First-principles data

1. Sn at the Σ3 (111)[1-10] symmetric tilt grain boundary (coherent twin) in fcc Ir, substituting for Ir, 3.12 solute atoms per nm²: LAK + Landauer transport (remark: the same calculation in r2SCAN missed its lab check on pure metals' clean boundaries; may not be converged) increase in resistance-area product over the clean boundary 0.272 fΩ m², resistance-area product 0.372 fΩ m², average reflection probability R 40.8 %, Landauer conductance per unit area 1.098 ×10¹⁵ S/m²
2. Ni_Ru defect at the Σ9 (221)[1$\bar{1}$0] symmetric tilt GB in CsCl-type RuAl, solute concentration per unit boundary area: 1.25 nm⁻²: PBEsol + Landauer transport (remark: the same calculation in r2SCAN missed its lab check on pure metals' clean boundaries; the solute hardly binds there; the solute's site lies off the boundary plane; may not be converged) increase in resistance-area product over the clean boundary 0.11 fΩ m², resistance-area product 0.929 fΩ m², average reflection probability R 56.2 %, Landauer conductance per unit area 0.6044 ×10¹⁵ S/m²
3. substitutional W on Al sites at the Σ3 (111)[1$\bar{1}$0] STGB in CsCl-structured NiAl, solute concentration per unit boundary area: 1.76 nm⁻²: LAK + Landauer transport (remark: the same calculation in r2SCAN missed its lab check on pure metals' clean boundaries; may not be converged) increase in resistance-area product over the clean boundary 0.632 fΩ m², resistance-area product 1.35 fΩ m², average reflection probability R 59.3 %, Landauer conductance per unit area 0.4391 ×10¹⁵ S/m²
4. carbon impurity in the Σ = 5 (001) twist grain boundary of bcc tungsten, interstitial impurity, 1.99 impurity atoms per nm²: PBEsol + spin-orbit coupling + Landauer transport (remark: the same calculation in r2SCAN missed its lab check on pure metals' clean boundaries; may not be converged) increase in resistance-area product over the clean boundary -0.14 fΩ m², resistance-area product 2.11 fΩ m², average reflection probability R 63.2 %, Landauer conductance per unit area 0.2994 ×10¹⁵ S/m²
5. substitutional Ru (Ni site) at the (011) twin boundary of NiSi in the MnP structure, solute concentration per unit boundary area: 3.01 nm⁻²: LAK + Landauer transport (remark: the same calculation in r2SCAN missed its lab check on pure metals' clean boundaries; may not be converged) increase in resistance-area product over the clean boundary 0.44 fΩ m², resistance-area product 2.32 fΩ m², average reflection probability R 56.5 %, Landauer conductance per unit area 0.2436 ×10¹⁵ S/m²
6. Mo-doped (11$\bar{2}$1)[1$\bar{1}$00] symmetric tilt grain boundary in hcp Ru, Ru-site substitution, solute areal density 1.19 nm⁻²: LAK + Landauer transport (remark: the same calculation in r2SCAN missed its lab check on pure metals' clean boundaries; may not be converged) increase in resistance-area product over the clean boundary 0.033 fΩ m², resistance-area product 0.430 fΩ m², average reflection probability R 40.3 %, Landauer conductance per unit area 0.9367 ×10¹⁵ S/m²